Computed values

crystal  symmetry  system  theory  remark  volume [Å³ per atom]
Ni₃Co₃Ga₂  Pmmm  -  CHGNet 0.3.0 (machine-learned potential)  -  11.5
Pd₃Ag₂Bi  Cmmm  -  DFT-r2SCAN  -  17.4
GeMgSe₂  Cmc2₁  -  PET-OMat-S (machine-learned potential)  -  26.4
TiTaNi₂Al₄  Pmm2  -  DFT-PBEsol  -  14.2
B₂NP  P3m1  -  rev-vdW-DF2  -  11.0
Sb₃InTe₆  R3̄m  R3̄m configuration, 17% heteroatomic pairs  r2SCAN+D3(BJ)  -  32.4
TaP  I4₁md  under uniaxial strain of +0.8% in the [110] direction  PET-OMAD-S (machine-learned potential)  -  15.5
OsAsP  P2/m  -  DFT-r2SCAN  -  15.9
TiNb₁₁  Immm  pressure: 2 GPa  DFT-r2SCAN  -  17.7
ReSnTeS₂Se  Cm  -  r2SCAN+rVV10  -  23.7
SnWS₄  P4̄m2  -  PET-OMat-S (machine-learned potential)  -  21.3
Pb₄SSe₂Te  P2/m  -  PET-OMAD-S (machine-learned potential)  -  29.1
BaCo₂Cl₆  P3̄1m  -  DFT-r2SCAN  -  25.7
O₂IF  Cc  -  r2SCAN+D3(BJ)  doubtful: two programs disagree under rev-vdW-DF2  15.3
KAsN₂  Fd3̄m  -  r2SCAN+rVV10  -  15.9
Zr₂PtCo₃Si₄  P4̄m2  -  HISS+SOC  -  13.5